Calculated properties

Compound, Case, Functional, Remark, Result
clean (111) surface of gold, "Mo atom (in ClMoO2; bonded to 2 O and Cl, and to 3 Au of the surface) of the adsorbed product of the step MoO2Cl2 → MoO2Cl* + Cl*, coverage 0.86 per nm²", r2SCAN on r2SCAN+rVV10 geometries, the real surface's full reconstruction is left out; the product may have lower forms, "ground-state q_Bader(Mo) 2.19 e; Q_Bader of Mo (final state, incl. core-hole charge) 1.74 e; Bader electrons gained by the adsorbate upon core-hole creation (overestimates the charge transfer) 1.15"
bare Mo(110), "surface Mo atom (bonded to 10 Mo, and to Ge of the adsorbate; level with the adsorbate-free surface's top heavy atom) beside reacted GeCl4 (split into Ge (on Mo) and 4 × Cl (on Mo)), coverage 0.89 per nm²", r2SCAN on r2SCAN+rVV10 geometries, other products may be lower, "ground-state q_Bader(Mo) 0.03 e; Q_Bader of Mo (final state, incl. core-hole charge) -0.44 e"
single extra Mo atom in B- and P-containing silicate glass (BPSG) with 3 B and 2 P per 14 Si, "charge 0, mean over cells", DFT (r2SCAN), the glass is a bond-switching model, Bader charge of Mo in the initial-state minimum before the hop 2.09 e; total magnetisation at the starting point of the migration path 0.0 Bohr magnetons; shortest interatomic distance to Mo in the initial state of migration 1.67 Å; distortion energy of the amorphous matrix in the initial state of migration 14.21 eV